Computed values

HSE06 gives Hf-site Nb (NbHf) in monoclinic hafnium oxide [P21/c] (charge 0, spin 1/2, about C1 symmetry, nucleus: Hf with 7 O at 2.04 to 2.24 Å, 3.41 Å from the atom with the most spin) a net spin on the atom (in its Voronoi cell) of 0.006 electrons, a net s spin on the atom (in its PAW sphere) of 0.001 electrons and a net d spin on the atom (in its PAW sphere) of 0.005 electrons. DD-PBE0 on HSE06 geometries predicts that Si-site vanadium paired with a Si antisite on the C site in 4H-silicon carbide [P63mc] (4H polytype, charge +2, spin 1/2, on the hexagonal site of C and the hexagonal site of Si, about Cs symmetry, nucleus: Si with 4 C at 1.88 to 1.90 Å, 3.59 Å from the atom with the most spin, mean of 2 alike) has a net spin on the atom (in its Voronoi cell) of 0.006 electrons. DD-PBE0 on HSE06 geometries gives a Si–O defect pair (SiAs–OAs) in gallium arsenide (charge -1, spin 1/2, about C1 symmetry, nucleus: Ga with 4 As at 2.45 to 2.46 Å, 4.05 Å from the atom with the most spin, the higher in isotropic coupling's size of 2 such) (remark: this charge is never the stable one) a net spin on the atom (in its Voronoi cell) of 0.026 electrons. r²SCAN on HSE06 geometries gives a F–C defect pair (FO–CO) in ordered Hf0.5Zr0.5O2 [Pc] (polar orthorhombic phase, Hf and Zr in alternate (001) planes, charge -2, spin 1/2, on the O site with 1 Hf and 2 Zr at a mean 2.11 Å and the O site with 2 Hf and 2 Zr at a mean 2.19 Å, about C1 symmetry, nucleus: F with 2 Zr at 2.14 to 2.37 Å and 1 Hf at 2.27 Å, part of the defect, 2.14 Å from the atom with the most spin) a net spin on the atom (in its Voronoi cell) of 0.016 electrons. DD-PBE0 on HSE06 geometries predicts that a F–Cl defect pair (FO–ClO) in baddeleyite (zirconia) (charge -1, spin 1/2, on the O site with 3 Zr at a mean 2.09 Å and the O site with 3 Zr at a mean 2.09 Å, about C1 symmetry, nucleus: Zr with 7 O at 2.06 to 2.26 Å, 3.19 Å from the atom with the most spin) (remark: this charge is never the stable one) has a net spin on the atom (in its Voronoi cell) of 0.145 electrons. HSE06 predicts that W on Ga's site in wurtzite GaN [P63mc] (charge +1, spin 1, about C3v symmetry, nucleus: W with 4 N at 1.98 to 2.03 Å, part of the defect and with the most spin) has a net spin on the atom (in its Voronoi cell) of 1.455 electrons, a net s spin on the atom (in its PAW sphere) of 0.098 electrons, a net p spin on the atom (in its PAW sphere) of 0.001 electrons, a net d spin on the atom (in its PAW sphere) of 1.363 electrons and a net f spin on the atom (in its PAW sphere) of -0.001 electrons. DD-PBE0 on HSE06 geometries gives As on Si's site next to Se on Si's site in diamond cubic Si [Fd-3m] (charge 0, spin 1/2, about C3v symmetry, nucleus: Si with 4 Si at 2.34 to 2.36 Å, 5.8 Å from the atom with the most spin, mean of 3 alike) (remark: probably depends on the cell's size) a net spin on the atom (in its Voronoi cell) of 0.005 electrons. PBEsol on HSE06 geometries predicts that N on Ge's site next to a vacancy of Ge in diamond-cubic Ge [Fd-3m] (at the measured lattice, charge -2, spin 1/2, about Cs symmetry, nucleus: Ge with 4 Ge at 2.46 to 2.50 Å, 4.44 Å from the atom with the most spin, mean of 2 alike) (remark: probably depends on the cell's size; sensitive to the k-mesh) has a net spin on the atom (in its Voronoi cell) of 0.015 electrons. r²SCAN on HSE06 geometries predicts that a Ge–Be defect pair (GeC–BeC) in cubic carbon [Fd-3m] (charge -1, spin 1/2, about C3v symmetry, nucleus: C with 4 C at 1.52 to 1.56 Å, 2.67 Å from the atom with the most spin, mean of 3 alike) has a net spin on the atom (in its Voronoi cell) of 0.014 electrons. HSE06 gives a Na–B defect pair (Na_{i}–B_{Si}) in quartz (silica) [P3221] (charge +1, spin 1/2, about C1 symmetry, nucleus: Si with 4 O at 1.61 to 1.62 Å, 3.82 Å from the atom with the most spin) (remark: not fully relaxed) a net spin on the atom (in its Voronoi cell) of 0.001 electrons and a net d spin on the atom (in its PAW sphere) of 0.001 electrons. PBEsol on HSE06 geometries gives a vacancy–P defect pair (VSi–PSi) in zircon-type hafnium silicate (charge 0, spin 1/2, about C1 symmetry, nucleus: Hf with 8 O at 1.96 to 2.41 Å, 3.18 Å from the atom with the most spin) a net spin on the atom (in its Voronoi cell) of -0.001 electrons. HSE06 predicts that an O–Mg defect pair (OP–MgGa) in gallium phosphide (charge -1, spin 1/2, about Cs symmetry, nucleus: Ga with 4 P at 2.35 to 2.36 Å, 3.87 Å from the atom with the most spin, mean of 2 alike) has a net spin on the atom (in its Voronoi cell) of 0.028 electrons, a net s spin on the atom (in its PAW sphere) of 0.009 electrons, a net p spin on the atom (in its PAW sphere) of 0.012 electrons and a net d spin on the atom (in its PAW sphere) of 0.005 electrons. HSE06 gives Si-site Pd (PdSi) in beta-silicon nitride [P63/m] (charge 0, spin 1, about C1 symmetry, nucleus: Si with 4 N at 1.69 to 1.74 Å, 3.1 Å from the atom with the most spin) (remark: the ground state is unsure) a net spin on the atom (in its Voronoi cell) of 0.007 electrons, a net s spin on the atom (in its PAW sphere) of 0.001 electrons, a net p spin on the atom (in its PAW sphere) of 0.001 electrons and a net d spin on the atom (in its PAW sphere) of 0.004 electrons. PBEsol on HSE06 geometries gives an In antisite on the P site (InP) in indium phosphide (charge +3, spin 1/2, about Cs symmetry, nucleus: In with 4 P at 2.54 to 2.57 Å, 6.52 Å from the atom with the most spin, mean of 2 alike) (remark: this charge is never the stable one) a net spin on the atom (in its Voronoi cell) of 0.009 electrons. r²SCAN on HSE06 geometries predicts that a Si–N defect pair (SiLa–NO) in hexagonal lanthanum oxide (charge +1, spin 1/2, on the O site with 6 La at a mean 2.73 Å, about Cs symmetry, nucleus: La with 6 O at 2.37 to 2.68 Å and 1 N at 2.69 Å, 2.69 Å from the atom with the most spin, mean of 2 alike) (remark: this charge is never the stable one) has a net spin on the atom (in its Voronoi cell) of -0.002 electrons. r²SCAN on HSE06 geometries predicts that a Mg–Be defect pair (MgAl–BeAl) in aluminum nitride (charge 0, spin 1, about C1 symmetry, nucleus: Al with 4 N at 1.83 to 1.89 Å, 1.89 Å from the atom with the most spin) has a net spin on the atom (in its Voronoi cell) of -0.004 electrons.